single W adatom on Ru(0001) with Al in a quarter of its top layer | RPBE (remark: not checked against measurements; the added element's arrangement is assumed) | ΔE_hop, easy direction 1.448 eV
single Ru adatom on Cl-terminated Si(111) (one Cl per surface Si atom) | PBEsol (remark: the same calculation in r2SCAN+rVV10 missed its lab check on barriers; the adatom is metastable, as it's lower once it enters or rearranges the surface; it may sink or react before it hops; it lies within the top layers, so is no ordinary adatom) | ΔE_hop, easy direction 1.206 eV
single Ru adatom on a 1-ML pseudomorphic Co overlayer on Cu(111) | RPBE (remark: not checked against measurements; the added element's arrangement is assumed) | ΔE_hop, easy direction 0.061 eV
single Cu adatom on Mo(110) with Ti in a quarter of its top layer | r²SCAN+rVV10 (remark: not checked against measurements; the added element's arrangement is assumed) | ΔE_hop, easy direction 0.413 eV